| formula | symmetry | case | functional | remark | result |
|---|---|---|---|---|---|
| ferroelectric orthorhombic HfO₂ | - | N–Ti defect pair (N_O–Ti_Hf), most favourable atomic arrangement for each defect charge | DD-r2SCAN | its two charges lie on unlike sites or axes; not checked against measurements | charge-state transition level (+/−) referenced to the VBM 2.45 eV; pressure coefficient of the energy separation from the VBM up to the (+1/-1) level 0 meV/GPa; ∂(E_CBM − ε(+1/-1))/∂P 11 meV/GPa |
| t-ZrO₂ | - | Pd at an interstitial site (Pdᵢ) | r2SCAN with HSE06 band edges | a lower state may be missing; less sure for a partly filled d or f shell; the host's gap may be too narrow | charge-state transition level (2+/+) referenced to the VBM 2.98 eV; charge-state transition level (2+/+) under the CBM 2.73 eV; charge-state transition level (+/0) referenced to the VBM 3.22 eV; charge-state transition level (+/0) under the CBM 2.49 eV |
| β-Si₃N₄ | - | Er substitutional on Si (Er_Si) | HSE06 | the host's gap may be too narrow; not checked against measurements; 4f levels left out | charge-state transition level (0/−) referenced to the VBM 0.62 eV; charge-state transition level (0/−) under the CBM 5.14 eV |
| 4H-SiC | - | Ga–vacancy defect pair (Ga_Si–Va_C), hexagonal Si site plus cubic (k) C site, M(q = +1) = 0 μ_B, M(q = 0) = 1 μ_B | HSE06 | - | charge-state transition level (+/0) referenced to the VBM 2.09 eV; charge-state transition level (+/0) under the CBM 1.05 eV |
| F on Se's site in free-standing monolayer 2H-WSe2 | - | - | dielectric-dependent range-separated hybrid r2SCAN | such values missed their lab check | charge-state transition level (+/0) referenced to the VBM 1.21 eV; charge-state transition level (+/0) under the CBM 1.37 eV; absolute (+1/0) transition level (vacuum level = 0) -4.56 eV; charge-state transition level (0/−) referenced to the VBM 2.22 eV; charge-state transition level (0/−) under the CBM 0.35 eV; absolute (0/-1) transition level (vacuum level = 0) -3.54 eV |
| BN | F-43m | Cu on B's site, in its lowest form at each charge | r2SCAN | not checked against measurements | charge-state transition level (0/−) referenced to the VBM 1.62 eV; pressure coefficient of the energy separation from the VBM up to the (0/-1) level 4 meV/GPa; ∂(E_CBM − ε(0/-1))/∂P 0 meV/GPa |